{"compound": "In4TeSeS2", "space_group": "Cm", "system": "sheet, 2 layers", "method": "HSE06@PBE", "theoretical band gap [eV]": 1.71}
{"compound": "Sc2In2AlN5", "space_group": "Imm2", "system": "(010) surface, 9.2 Å film", "method": "AM05", "ionization potential (IP) [eV]": 4.05}
{"compound": "RuIn3", "space_group": "P42/mnm, no. 136", "system": "(001) face, d_slab = 7.2 Å", "method": "DFT-PBEsol", "surface energy [J/m^2]": 1.48}
{"compound": "Sb2STe2", "space_group": "R3m, no. 160", "method": "PET-OMAD-S+D3(BJ) (machine-learned potential)", "E_form [eV per atom]": -0.17}
{"compound": "TaW", "space_group": "Cmme, no. 67", "system": "(110) face, d_slab = 6.6 Å", "method": "EAM (force field)", "surface energy [J/m^2]": 2.64}
{"compound": "CoNiAl2", "space_group": "P21", "system": "(001) surface, 13.7 Å film", "method": "WC", "work function [eV]": 4.33}
{"compound": "γ-MoC", "space_group": "P-6m2", "system": "(11-20) surface, 5.8 Å film", "method": "DFT-PBEsol", "surface energy [J/m^2]": 3.76}
{"compound": "Bi2O2Se", "space_group": "I4/mmm, no. 139", "system": "neutral point defect H(i), 25-atom supercell", "method": "DFT-r2SCAN", "max. displacement of host atoms [angstrom]": 0.444}